DFT results

Crystal  Symmetry  Method  Result
FeOCl  Pmmn  r²SCAN+U+rVV10  Fe–O nearest-neighbor distance 1.96 Å; Fe–Cl nearest-neighbor distance 2.38 Å
Sr3CrSn2O9  C2/m  r²SCAN+U  Cr–O nearest-neighbor distance 1.89 Å; Sn–O nearest-neighbor distance 2.02 Å; Sr–O nearest-neighbor distance 2.63 Å
CrMoS2Se2  P-6m2, hexagonal  r²SCAN+rVV10  Mo–S nearest-neighbor distance 2.42 Å; Cr–Se nearest-neighbor distance 2.45 Å
lanthanum bismuth oxide LaBi5O9  Cm, monoclinic  r2SCAN  Bi–O nearest-neighbor distance 2.04 Å; La–O nearest-neighbor distance 2.48 Å
yttrium hafnium oxide Y2HfO5  Pnma, orthorhombic  r2SCAN  Hf–O nearest-neighbor distance 1.98 Å; Y–O nearest-neighbor distance 2.18 Å
scandium ruthenium phosphide ScRu6P4  P-6m2, hexagonal  r2SCAN  Ru–P nearest-neighbor distance 2.29 Å; Sc–P nearest-neighbor distance 2.87 Å
magnesium aluminum chromium sulfide Mg2AlCr3S8  R-3m, rhombohedral  r2SCAN  Al–S nearest-neighbor distance 2.42 Å; Mg–S nearest-neighbor distance 2.42 Å; Cr–S nearest-neighbor distance 2.43 Å
K2Sn2O3  I213  r2SCAN  Sn–O nearest-neighbor distance 2.06 Å; K–O nearest-neighbor distance 2.87 Å